DFT results

| Formula | Symmetry | Case | Method | Result |
|---|---|---|---|---|
| CsCeAuSe3 | Cmcm | - | r²SCAN+rVV10 | EFG tensor eigenvalue V_zz for Au -9.33 ×10²¹ V/m²; EFG asymmetry (Au) 0.02 |
| Zr4PtSi | P4/mcc | - | r2SCAN | electronic density of states at the Fermi level N(E_F) 0.64 per eV per atom |
| Cu6AuZn5 | Immm | 197Au nuclear gamma resonance (NGR) spectrum | r2SCAN | gold quadrupole splitting Δ 0.44 mm/s; EFG tensor eigenvalue V_zz for Au 3.95 ×10²¹ V/m²; EFG asymmetry (Au) 0.51 |
| Sr5PdAu2 | I4/mcm | 197Au nuclear gamma resonance (NGR) spectrum | r2SCAN | gold quadrupole splitting Δ -1.40 mm/s; EFG tensor eigenvalue V_zz for Au -13.0 ×10²¹ V/m²; EFG asymmetry (Au) 0.34 |
| SrZn2As2 | P-3m1 | Zn_{As} defect | HSE06 | (2+/+) charge transition level above the VBM 0.06 eV; (2+/+) charge transition level below the CBM 1.08 eV; (+/0) charge transition level above the VBM 0.43 eV; (+/0) charge transition level below the CBM 0.71 eV; (0/−) charge transition level above the VBM 0.62 eV; (0/−) charge transition level below the CBM 0.53 eV |
| ScMn4P2 | P42/mnm | - | r2SCAN | Curie–Weiss θ -1540 K |
| Ba3NiRuIrO9 | P-3m1 | - | r²SCAN+U | EFG tensor eigenvalue V_zz for Ir 8.78 ×10²¹ V/m²; EFG asymmetry (Ir) 0.00 |
| RaSr2OsO6(O2) | P2/m | 189Os Mössbauer spectrum | r2SCAN | eQV_zz(Os) 7.99 mm/s; EFG tensor eigenvalue V_zz for Os 11.2 ×10²¹ V/m²; EFG asymmetry (Os) 0.16 |